Calculated properties

We ran r²SCAN+rVV10 on the Rh(111) surface carrying 24.1 adsorbed oxygen atoms per nm², with no termination before adsorption (0.75 nm^2 surface supercell) (remark: a rebuilt layer, which a real surface needn't reach; from a provisional projection; r2SCAN+rVV10's magnetism here may be an artefact) and found that its ICOHP_avg,before of retained Rh–Rh back bonds for surface Rh that ends up bonded to 4 added O is -1.28 eV and its mean ICOHP of remaining rhodium–rhodium back bonds after the modification at surface Rh attached to 4 added O is -0.68 eV.